According to DFT-r2SCAN, manganese diffusion by exchange with a vacancy in cubic ruthenium aluminide in Pm-3m (on Al's site, paired with a vacancy of Al) has a Bader charge of Mn (in the lowest state) of 0.71 e, a magnetic moment of Mn (in the lowest state) of 3.20 μB, a relaxation volume (in the lowest state) of -1.2 Å³, a shortest Mn-Ru distance (in the lowest state) of 2.57 Å and a shortest Mn-Al distance (in the lowest state) of 2.95 Å. At the r2SCAN ΔSCF level, the Bi_Si–Cl_i center in diamond cubic silicon (charge 0, atom: Bi with 9 Si at 2.61 to 3.36 Å and 1 Cl at 2.71 Å, part of the defect) (remark: such values missed their lab check, which had only other elements; one k-point can split like atoms by about 0.3 eV; the frozen core may make Bi's shifts too large) shows a core-level Bi 4f binding-energy shift (relative to Bi on Si's site at charge +1) of -0.95 eV, an initial-state part of the Bi 4f shift (relative to Bi on Si's site at charge +1) of -0.74 eV and a final-state (screening) part of the Bi 4f shift (relative to Bi on Si's site at charge +1) of -0.21 eV. At the DFT-PBEsol level, W segregated at the Σ5 (310)[001] symmetric tilt grain boundary in bcc Mo (one solute atom per 0.78 nm²) (remark: only its sign in r2SCAN was checked against measurements) shows a Rice-Wang change in the work of separation per solute atom (negative if embrittling) (solute at its most stable site on either fracture surface) of -0.02 eV. According to r2SCAN molecular dynamics, the recoil ejection of OH from the surface of hydroxylated monoclinic HfO2(001), with 7.6 bridging OH per nm² (kick along the outward normal to the group OH as a whole, which has 2 O-Hf bonds to the surface and whose O lies 0.51 Å below the highest atom, 1.06 nm² cell at 0 K, one trajectory after a recoil of 7.952 eV) has a magnetic moment within the OH's atomic spheres (at 5.79 fs) of 0.00 μB, a magnetic moment within the OH's atomic spheres (at 12.15 fs) of 0.00 μB, a magnetic moment within the OH's atomic spheres (at 19.34 fs) of 0.00 μB, a magnetic moment within the OH's atomic spheres (at 26.09 fs) of 0.00 μB, a magnetic moment within the OH's atomic spheres (at 35.02 fs) of 0.00 μB and a magnetic moment within the OH's atomic spheres (at 45.38 fs) of 0.30 μB. According to HSE06 on r2SCAN geometries, a Ga atom (bonded to 4 O; 2.49 Å from the defect) at interstitial H (charge -1; as H on metal; nearest metals Ga at 1.6 Å, Zn at 1.7 Å, Ga at 2.5 Å, Ga at 3.0 Å and In at 3.0 Å) in amorphous 2:3:1 indium-gallium-zinc oxide (remark: such values missed their lab check; a learned potential made the glass; usually not the lowest form at this charge; includes a lasting rearrangement of the glass; the sign means little, as η is near 1) has a quadrupole coupling C_Q of ⁷¹Ga of -21.6 MHz. According to HSE06 on r2SCAN geometries, an O atom (bonded to 2 In and 1 Zn at 1.90 to 2.17 Å) in a-InZnO (In:Zn = 1:2) (defect-free, quenched sample 2) (remark: such values missed their lab check; a learned potential made the glass) has a quadrupole coupling C_Q of ¹⁷O of 4.73 MHz. At the PBE0-D3(BJ)//ωB97X-D3(BJ) level, the gas-phase ligand exchange MoH2Cp2 + AlCl3 → MoHCp2Cl + AlHCl2 (remark: not checked against measurements; the saddle lies below the separated products) shows an activation enthalpy at 298 K (from separated reactants, singlet path) of 18.5 kJ/mol. According to transition-state theory on r2SCAN+rVV10, the reaction Ru(EtCp)2 → C14H17Ru* + H* (by C-H scission; Ru(EtCp)2 = bis(ethylcyclopentadienyl)ruthenium) at a full inhibitor layer of ethanol (bound by EtOH → C2H5O* + ½ H2; 5.4 per nm²) on bare Co(0001) (1.47 nm² cell, gas at 10 Pa) (remark: not checked against measurements; an unconfirmed saddle; the inhibitors move aside, over an unknown barrier; with estimated vibrations) has a Arrhenius activation energy of the reaction from the adsorbed state (250 °C) of 2.35 eV, a log10 of the prefactor of the reaction from the adsorbed state in s⁻¹ (250 °C) of 13.1, a log10 of the rate constant of the reaction from the adsorbed state in s⁻¹ (250 °C) of -9.5 and a log10 of the reaction probability per collision (250 °C) of -22.7.